| formula | space group | case | method | remark | shortest interatomic distance to Se at the core in charge state +1 [Å] | q_Löwdin(Se) at the dislocation core, defect charge q = +1 [e] | lowest-energy site to core center distance (q = +1) [Å] | excess Voronoi cell volume in the defect-free core at its preferred segregation site (charge state +1) [%] |
|---|---|---|---|---|---|---|---|---|
| cubic As1 Ga1 | #216 | substitutional Se on the As site at the As core of a Lomer dislocation, Burgers vector 1/2⟨110⟩, line along ⟨110⟩, glide plane (001), core structure: 5/7 ring, one defect per 16.0 Å of line | r²SCAN | the crystal between the cell's cores is strongly sheared | 2.47 | -0.04 | 9.0 | 2.0 |